{"formula": "SiC", "sg": "P63mc", "case": "Cl on C's site at the Si core of the basal 90° Shockley partial, 4H polytype, Burgers vector 1/3⟨1-100⟩, line along ⟨11-20⟩, glide plane (0001), core structure: glide set, with the double-period reconstruction, one defect per 12.3 Å of line", "xc": "dielectric-dependent r2SCAN hybrid on r2SCAN geometries", "remark": "the same calculation in r2SCAN missed its lab check in Si", "binding energy to the dislocation in charge state +3 (positive = attractive) [eV]": 1.54}
{"formula": "SiH3SiH2 adsorbate on a tetragonal MoSi2(112) slab with Si termination and a pre-existing F adlayer of 14.5 atoms nm⁻²", "case": "surface cell area 1.24 nm²", "xc": "r2SCAN+rVV10//rev-vdW-DF2", "remark": "the same calculation in rev-vdW-DF2 missed its lab check on clean surfaces; the surface itself rearranges; the layer rearranges into a higher form than its reference, and a lower one may exist; an adsorbed state may be short-lived; the layer has a lower arrangement that the search missed; may include a further rebuilding of the surface", "formation energy ΔEf with respect to gaseous SiH4 and H2 [eV]": 0.17, "E_ads − E_ads(clean surface), positive if weaker [eV]": 1.13}
{"formula": "c-Si", "case": "Ga-Te pair (Ga_{Si}–Te_{Si}), charge 0, spin 1/2, about C3v symmetry, nucleus: Si with 4 Si at 2.35 to 2.36 Å, 5.77 Å from the atom with the most spin, mean of 3 alike", "xc": "r2SCAN on HSE06 geometries", "remark": "the cell is far too small for this state; sensitive to the k-mesh; the isotropic part lacks core polarization", "²⁹Si isotropic hf coupling (Axx + Ayy + Azz)/3 [MHz]": -21.5, "²⁹Si anisotropic HFCC A_aniso (A∥ = A_iso + 2A_aniso) [MHz]": -0.23}
{"formula": "ZnF2(110)", "case": "reaction Zn* + 2 F* + Htfac(g) → Zn vacancy + ZnF(tfac)(g) + HF(g) (tfac = trifluoroacetylacetonate) at a top Zn atom (originally bonded to 5 F), 1.65 nm² cell", "xc": "ωB97M-V//r2SCAN+rVV10", "remark": "r2SCAN+rVV10 missed its lab check on which materials etch", "overall reaction energy, normalized per atom removed [eV]": 3.31}
{"formula": "the gas-phase oxygen transfer Ru(CH3)Cp(CO) + N2O → RuO(CH3)Cp(CO) + N2", "xc": "PW6B95-D3(BJ) on a saddle from the learned potential OrbMol-v2", "remark": "not checked against measurements; DFT didn't confirm this saddle; a far lower saddle may exist", "electronic energy of the step 2 of 2 transition state on the triplet surface relative to separated reactants [kJ/mol]": 61.4}
{"formula": "bilayer of GaSe-type Ga2SSe (S-Ga-Ga-Se from the bottom) in AbbA BaaB stacking", "case": "anion positions in capital letters, lowest atomic plane first", "xc": "rev-vdW-DF2", "remark": "not checked against measurements; sensitive to the choice of valence shells", "vertical distance between the nearest atomic planes of adjacent layers [Å]": 3.210}
{"formula": "amorphous In-Ga oxide (In:Ga = 1:1)", "case": "O atom (bonded to 4 In; 2.85 Å from the defect) at an O vacancy holding one H (charge -1; as H on metal; the missing O was bonded to 3 In and 1 Ga; nearest metals Ga at 1.9 Å, In at 2.4 Å, In at 2.6 Å, In at 2.7 Å and In at 3.1 Å)", "xc": "r²SCAN", "remark": "not checked against measurements; a learned potential made the glass; it may ionize in a larger cell; metals trap two of the electrons, and in HSE06 such forms are almost never as stable as charge +1; includes a lasting rearrangement of the glass; without the cell's charged background, about 0.2 eV higher per unit of positive charge; with the core hole its sign may differ", "O 1s binding energy shift without final-state effects, relative to the O average in the defect-free film [eV]": 0.34, "initial-state chemical shift of the O 1s XPS binding energy from the same atom's defect-free value [eV]": 0.16}
{"formula": "C on N's site in a stack of monoclinic HfO2(010) between TiN(001) electrodes with 7.5 more O per nm²", "case": "in the electrode's outer plane at interface 1, at a site bonded to 5 Ti, 9.4×10¹³ per cm²", "xc": "GGA-PBEsol", "remark": "one site in one model; only its sign was checked against measurements", "ΔΦB,n (> 0 when the effective work function increases) [eV]": 0.05}
{"formula": "ZnO(10-10) (wurtzite), fluorinated, 11.9 F per square nanometre", "case": "Si atom (in ClH2Si; bonded to 2 H and Cl, and to F of the surface) of reacted SiH2Cl2 (split into ClFH2Si (with F from the slab, with no bond to the surface) and Cl (on Zn)), surface coverage 0.75 nm⁻²", "xc": "r2SCAN+rVV10", "remark": "the surface is metastable, as it has a lower form; other products may be lower", "silicon–hydrogen bond length [Å]": 1.47, "silicon–chlorine bond length [Å]": 2.02, "distance from adsorbate Si to the bonded surface F atom [Å]": 1.62, "height h above the top non-H atom of the adsorbate-free slab [Å]": 1.7}
{"formula": "clean Si(001)-(2×1)", "case": "reaction Bi (adatom) + Si (top layer) → Bi (top layer) + Si (adatom) (an adatom's exchange into the top layer), 2.36 nm² surface cell", "xc": "rev-vdW-DF2//r2SCAN+rVV10", "remark": "not checked against measurements", "energy barrier [eV]": 1.08, "backward reaction barrier [eV]": 1.21}
{"formula": "gaseous RuS", "case": "name: ruthenium monosulfide", "xc": "binary-encounter-Bethe (BEB) theory on G0W0 levels//ωB97X-D3(BJ)", "remark": "not checked against measurements", "electron-impact ionization rate constant (Maxwellian EEDF, Te = 2 eV) [m³/s]": 1e-15, "electron-impact ionization rate constant (Maxwellian EEDF, Te = 3 eV) [m³/s]": 5.9e-15, "electron-impact ionization rate constant (Maxwellian EEDF, Te = 5 eV) [m³/s]": 2.8e-14, "electron-impact ionization rate constant (Maxwellian EEDF, Te = 10 eV) [m³/s]": 1.1e-13}
{"formula": "a-GaZnO (Ga:Zn = 1:5)", "case": "Ga atom (with a share of the trapped electrons; neighbours O at 1.89, 1.90 and 2.06 Å; nearest metal Zn at 2.42 Å; 3.33 Å from the defect) at interstitial H (charge -1; as a hydroxyl; nearest metals Ga at 2.4 Å, Zn at 2.4 Å, Zn at 2.8 Å, Zn at 3.0 Å and Zn at 3.1 Å)", "xc": "r²SCAN", "remark": "such values missed their lab check; a learned potential made the glass; metals trap two of the electrons, and in HSE06 such forms are almost never as stable as charge +1; includes a lasting rearrangement of the glass", "gallium-71 quadrupolar coupling C_Q [MHz]": 23.9, "EFG asymmetry parameter η": 0.72}
{"formula": "conversion of adsorbed CH3OH and adsorbed fluorine into adsorbed CH3O and adsorbed HF on Pt(111)", "xc": "RPBE//rev-vdW-DF2", "remark": "a lower minimum lies just before the saddle; the top lies below the separated reactants or products", "activation barrier from reactants adsorbed at infinite separation [eV]": 0.04}
{"formula": "HfZrO4", "sg": "Pc", "case": "La replacing Zr, spin-polarized, total moment 1 μB at charge state 0 and 0 μB at charge state -1", "xc": "DD-r2SCAN", "remark": "the same atoms are lower as another defect; such values missed their lab check", "effective vibrational energy ħΩ of the charge 0 state along the 0/-1 configuration coordinate [meV]": 33, "Franck–Condon energy EFC in final charge state -1, from the ground-state geometry of initial charge state 0 [eV]": 1.61, "HR factor, q = -1, starting at the q = 0 geometry": 41, "effective vibrational energy ħΩ of the charge -1 state along the 0/-1 configuration coordinate [meV]": 35, "FWHM at 0 K of the luminescence from electron capture by a centre of charge 0 [eV]": 0.66}
{"formula": "amorphous In-Ga oxide (In:Ga = 1:5)", "case": "H that isn't a hydroxyl's at an O vacancy holding one H (charge 0; with one electron trapped on metals)", "xc": "r²SCAN", "remark": "not checked against measurements; a learned potential made the glass; such forms are almost never the stable ones; some sites may ionize in a larger cell; some sites aren't minima in HSE06; some sites have a separate and much higher structure than the next lower charge's", "average isotropic ¹H hyperfine coupling constant over 25 sites [MHz]": 48, "minimum isotropic ¹H hyperfine coupling constant over 25 sites [MHz]": 3.0, "isotropic part of the ¹H hyperfine tensor (highest value among 25 sites) [MHz]": 285, "1σ scatter of the ¹H Fermi contact coupling over 25 sites [MHz]": 66, "isotropic ¹H hyperfine coupling, mean over the 6 sites where it's bonded to 1 Ga [MHz]": 46, "isotropic ¹H hyperfine coupling, mean over the 9 sites where it's bonded to 2 Ga [MHz]": 29}
{"formula": "acid hydrolysis of the Si–N bond in the SiCN cluster model SiF3-N(CH3)2 by aqueous H3O⁺", "case": "3 additional explicit water molecules, 1 M etchant, associative mechanism", "xc": "DLPNO-CCSD(T)/CBS//B3LYP-D4 plus ωB97M-V/SMD solvation", "remark": "this method missed its lab check; the change with temperature is unreliable; ωB97M-V's Si-N barriers are far below those from measured etch rates", "log10 of the Eyring rate constant per bond (s⁻¹) at 80 °C and 1 M etchant": 4.4, "log10 of the Eyring rate constant per bond (s⁻¹) at 160 °C and 1 M etchant": 4.8}
{"formula": "amorphous In-Ga-Zn oxide (In:Ga:Zn = 1:3:2)", "case": "O atom (bonded to 1 In and 2 Zn; 3.24 Å from the defect) at interstitial H (charge -1; as H on metal; nearest metals Ga at 1.8 Å, In at 1.9 Å, Ga at 3.1 Å, Ga at 3.3 Å and Ga at 3.3 Å)", "xc": "LAK on r2SCAN geometries", "remark": "such values missed their lab check; a learned potential made the glass; usually not the lowest form at this charge; includes a lasting rearrangement of the glass", "C_Q (e²qQ/h) of ¹⁷O [MHz]": 5.09}
{"formula": "TiB2", "sg": "P6/mmm", "case": "interstitial F atom, lowest-energy site, F coordinated by 1 B and 3 Ti", "xc": "r²SCAN", "remark": "rough, from a coarse k-mesh", "Ω_rel [Å^3]": 11.3}
{"formula": "B on Si's site near the interface of nitrided SiO2 on the polar faces of 4H-SiC", "case": "3.7 Å from interface 1 into the 4H-SiC, Si-face (0001) 4H-SiC in contact with nitrided SiO2", "xc": "r²SCAN", "remark": "one site in one model; shallow levels aren't counted", "trap charge state in equilibrium with EF at Ev of 4H-SiC [e]": 0.00, "stable charge state for EF at the 4H-SiC conduction band minimum [e]": -1}
{"formula": "a-InZnO (In:Zn = 1:1)", "case": "O atom (neighbours Zn at 1.93 Å (which has 4 O), In at 2.07 Å (6 O), In at 2.08 Å (6 O), In at 2.29 Å (6 O)), non-defective cell, melt-quench realization 7, spectrum broadened by 1 eV, photon energies calibrated using the experimental ZnO peak", "xc": "LAK with a full core hole on r2SCAN geometries", "remark": "not checked against measurements; a learned potential made the glass", "cross section at the 1st of 4 maxima in the O K-edge NEXAFS spectrum [Mb]": 0.70, "σ_abs at O K-edge peak 2 of 4 [Mb]": 1.14, "photoabsorption cross-section σ at the 3rd of 4 O K-edge peaks [Mb]": 0.59, "oxygen K-edge X-ray absorption cross section at peak 4 of 4 [Mb]": 0.54}
{"formula": "the reaction SiHCl3* → SiHCl2* + Cl* on Si-terminated PtSi(011) (axes b < a < c) precovered with 15.8 Si per nm²", "case": "1.58 nm² cell", "xc": "rev-vdW-DF2", "remark": "this method missed its lab check on clean surfaces' barriers; the search may have missed a lower arrangement of the layer; the saddle is mainly another motion than the bond's breaking; the clean surface's value is doubtful; it binds differently on the clean surface", "TS energy shift, covered minus clean surface, gas-referenced [eV]": -0.06}
{"formula": "Hf substituted at the Ta position in non-crystalline Ru37Ta37N26", "case": "mean value over the sites sampled", "xc": "RPBE on r2SCAN geometries", "remark": "not checked against measurements; a learned potential made the glass; only 2 sites gave a value", "substitution energy relative to bulk Hf and bulk Ta [eV]": -0.65}
{"formula": "a-GaZnO (Ga:Zn = 2:1)", "case": "O atom (bonded to 2 Ga and 1 Zn; 2.66 Å from the defect) at interstitial H (charge +1; as a hydroxyl; nearest metals Zn at 2.4 Å, Ga at 2.5 Å, Ga at 2.8 Å, Ga at 2.8 Å and Ga at 2.9 Å)", "xc": "HSE06 on r2SCAN geometries", "remark": "such values missed their lab check; a learned potential made the glass; includes a lasting rearrangement of the glass; the sign means little, as η is near 1", "C_Q (e²qQ/h) of ¹⁷O [MHz]": 5.08}
{"formula": "θ-TaN(0001), with a full layer of NH in the places of the next N", "case": "Cl atom (in Cl3Ta; bonded to Ta; accepting an H bond from N; Cl-Ta 2.39 Å; one of 2 alike) of the adsorbed product of the step N-TaCl4* + H → N-TaCl3* + HCl (earlier: TaCl5 binds at N-H and loses Cl as HCl), coverage 1.12 per nm²", "xc": "r2SCAN+rVV10", "remark": "an idealized termination; the program warned about the relaxation's electronic state; the product may have lower forms", "d(H···A) of the H-bond accepted from N [Å]": 2.23, "height h above the top non-H atom of the adsorbate-free slab [Å]": 2.8}
{"formula": "one Re atom on free-standing monolayer 1T-HfS2 with one S vacancy in the upper face", "xc": "RPBE on r2SCAN+rVV10 geometries", "remark": "not checked against measurements", "energy barrier for penetration through the sheet from above, measured from the landing site [eV]": 1.61, "ΔE‡ for upward passage through the sheet, relative to the landing site on the lower face [eV]": 1.92}
{"formula": "RuSi", "sg": "Pm-3m", "case": "in tension along [221], other stresses relaxed", "xc": "r²SCAN", "remark": "past the first instability in r2SCAN", "minimum Ru–Si distance at maximum stress among atoms that are neighbors in the unstrained crystal [Å]": 2.45, "longest Ru-Si distance at maximum stress among pairs that are neighbours in the undeformed lattice [Å]": 3.11, "smallest ruthenium–ruthenium separation at maximum stress between atoms that were neighbours at zero strain [Å]": 2.99, "maximum Ru-Ru distance at maximum stress among pairs that are neighbors at zero strain [Å]": 3.09, "smallest silicon–silicon separation at maximum stress between atoms that were neighbours at zero strain [Å]": 2.99, "maximum Si-Si distance at maximum stress among pairs that are neighbors at zero strain [Å]": 3.09}
{"formula": "non-centrosymmetric orthorhombic Pca21 Hf0.5Zr0.5O2 co-substituted with N on 3.12% of the anion positions and F on 3.12% of the anion positions", "case": "σ = 0, Hf16Zr16O60N2F2 SQS (one configuration), monodomain, direction 1 = longest axis, direction 3 = +P defined from the fluorite structure", "xc": "r2SCAN+rVV10", "frozen-ion piezoelectric constant e33 [C/m2]": 0.61, "internal-strain contribution to the piezoelectric constant e33 [C/m2]": -1.82, "clamped-ion component C33 of the elastic tensor [GPa]": 441}
{"formula": "OH-terminated MgO(111) (initial bridging hydroxyl density 13.1 nm⁻²) with HCl adsorbed at a coverage of 6.6 nm⁻²", "case": "0.92 nm² surface cell", "xc": "r2SCAN+rVV10", "remark": "a rebuilt layer, which a real surface needn't reach", "ΔE_vac vs. the unmodified surface (referenced to the potential deep in the slab) [eV]": 3.92}
{"formula": "galena (PbS)", "sg": "Fm-3m", "case": "interstitial Cr atom", "xc": "DD-RSH-CAM", "remark": "a lower state may be missing; this method missed its lab check on levels", "ZPL energy for hole capture by the +1 charge state [eV]": 0.44, "lattice relaxation energy for hole capture by the +1 charge state [eV]": 0.35, "average vibrational quantum for hole capture by a center of charge +1 [meV]": 21, "lower-bound estimate of the Huang–Rhys parameter S for hole trapping in charge state +1": 16.9, "classical barrier for nonradiative hole capture in charge state +1 [eV]": 0.01}
{"formula": "non-crystalline In–Ga–Zn oxide with [In]:[Ga]:[Zn] = 3:2:1", "case": "O atom (bonded to 1 In and 3 Ga; to 3 Ga without the defect; 2.89 Å from the defect) at an O vacancy holding one H (charge -1; as H on metal; the missing O was bonded to 2 In and 2 Ga; nearest metals Ga at 1.6 Å, In at 2.1 Å, Ga at 2.2 Å, In at 2.8 Å and Zn at 3.4 Å)", "xc": "LAK on r2SCAN geometries", "remark": "such values missed their lab check; a learned potential made the glass; it may ionize in a larger cell; metals trap two of the electrons, and in HSE06 such forms are almost never as stable as charge +1", "C_Q (e²qQ/h) of ¹⁷O [MHz]": 4.28}
{"formula": "B on Ta's site in amorphous TaB2", "case": "mean over sites", "xc": "r²SCAN", "remark": "a learned potential made the glass", "Bader charge on the B atom [e]": -0.32, "atomic volume of B from Bader analysis [Å^3]": 8.8, "on-site magnetic moment of B [μ_B]": 0, "dNN of B [Å]": 1.73}
{"formula": "the reaction 5 Mo(CO)6(g) + 3 SiHCl3(g) + 3 H2(g) → Mo5Si3(s) + 30 CO(g) + 9 HCl(g)", "xc": "CCSD(T) with measured sublimation enthalpies and rev-vdW-DF2's formation energy of the solid", "reaction enthalpy ΔH at T = 298 K [eV]": 16.14}